When WMoSeTe3 (#31) is calculated with rVV10, the mh* (harmonic average over directions) is 1.572 m0, the Voigt–Reuss–Hill shear modulus is 28.29 GPa, the Young's modulus (Voigt–Reuss–Hill average) is 69.31 GPa and the νH is 0.225.
We ran r²SCAN on CdHgMg4S4Se2 (#6) and found that its mh* (harmonic average over directions) is 0.423 m0, its Voigt–Reuss–Hill shear modulus is 17.87 GPa, its Young's modulus (Voigt–Reuss–Hill average) is 48.46 GPa, its excess enthalpy over a mechanical mixture of R3m HgMg2S2Se and R3m CdMg2S2Se is 0.072 meV atom⁻¹, its νH is 0.356 and its vL (polycrystal) is 4.525 km/s.
We ran GGA-PBEsol on MgZnIn2Si2N6 (#1) (remark: doubtful) and found that its mh* (harmonic average over directions) is 0.901 m0.
When Ba2TlPCl2 (#187) is calculated with GGA-PBEsol (remark: doubtful), the mh* (harmonic average over directions) is 6.468 m0.